Simulation summary

Crystal & Symmetry & Theory & Phonon-limited in-plane resistivity ρ$_{ab}$ at 300 K [uOhm cm] & c-axis ρ$_{e}$-ph at 300 K [uOhm cm] & Electron-phonon coupling parameter & Conduction-electron mean free path at 300 K [nm] \\
\hline
Cu$_{5}$Mg & No. 189 & r²SCAN & 4.310 & 3.031 & 0.215 & 22.20 \\